First-principles data

[r2SCAN] AlN in the P63mc structure containing 6.7×10²⁰ carbon impurities per cubic centimeter on 1.39% of the aluminum lattice positions, periodic array of neutral dopants, at the undoped r2SCAN lattice, a competing form, site symmetry 3m (remark: not checked against measurements): energy relative to the preferred form with site symmetry m = 0.28 eV, mean nearest-neighbor distance of C = 1.799 Å, shortest nearest-neighbor distance of C = 1.517 Å, longest nearest-neighbor distance of C = 2.645 Å, displacement of C from the lattice site = 0.36 Å, magnetic moment per dopant = 1 μB
[r2SCAN] 4H-SiC (P63mc) with O on 6.25% of the C sites (3.0×10²¹ cm⁻³), periodic array of neutral dopants, site beside 4 Si (hexagonal), at the undoped r2SCAN lattice, second-lowest competing form, moved to the site beside 4 Si (quasi-cubic), site symmetry 3m (remark: not checked against measurements): energy relative to the preferred form with site symmetry m = 0.24 eV, mean nearest-neighbor distance of O = 2.146 Å, shortest nearest-neighbor distance of O = 1.703 Å, longest nearest-neighbor distance of O = 2.293 Å, displacement of O from the lattice site = 0.14 Å